DFT results

| Crystal | Space group | Case | Method | Remark | Hf-177 isotropic HFCC [MHz] | b(¹⁷⁷Hf) in A∥ = a + 2b [MHz] |
|---|---|---|---|---|---|---|
| ferroelectric orthorhombic HfO<sub>2</sub> | - | N<sub>O</sub>–Va<sub>O</sub> pair, charge 0, spin 1/2, on the O site with 3 Hf at a mean 2.10 Å and the O site with 4 Hf at a mean 2.18 Å, about C1 symmetry, nucleus: Hf with 6 O at 2.06 to 2.26 Å and 1 N at 2.14 Å, 6.39 Å from the atom with the most spin | r2SCAN on HSE06 geometries | hardly checked against measurements for such a metal; the electron may be partly the host's own; the orbital term is left out, and may be large; the isotropic part lacks core polarization | 27.3 | 0.90 |
| HfO<sub>4</sub>Zr | Pc | O<sub>i</sub> defect, polar orthorhombic phase, Hf and Zr in alternate (001) planes, charge -1, spin 1/2, about C1 symmetry, nucleus: Hf with 8 O at 2.05 to 2.33 Å, 4.32 Å from the atom with the most spin | PBEsol on HSE06 geometries | this charge is never the stable one; the isotropic part lacks core polarization | 8.15 | 3.99 |
| HfO<sub>4</sub>Si | I4<sub>1</sub>/amd | Va<sub>Hf</sub> defect, charge -3, spin 1/2, about Cs symmetry, nucleus: Hf with 8 O at 2.11 to 2.26 Å, 4.56 Å from the atom with the most spin | PBEsol on HSE06 geometries | this charge is never the stable one; the isotropic part lacks core polarization | -1.53 | -0.06 |